Simulation summary

- Zr3Co8Au (No. 156): r²SCAN unsigned on-site spin magnetic moment (Zr, w/ SOC) 0.37 μ_B, total ms (with SOC) 10.23 μB per formula unit
- Sc2Pd4GaSn (No. 166): r²SCAN absorption cross section per particle volume (C_abs/V) for a small sphere immersed in water, 400 to 700 nm 21 μm²/μm³, absorption cross section per particle volume (C_abs/V) for a small sphere immersed in water, 700 to 1350 nm 6.2 μm²/μm³
- HfCoNiPt (No. 47): r²SCAN calculated band gap including spin-orbit coupling 0.00 eV
- Cs2SrPuO4 (P2/m): r2SCAN+U atomic volume 20 Å^3/atom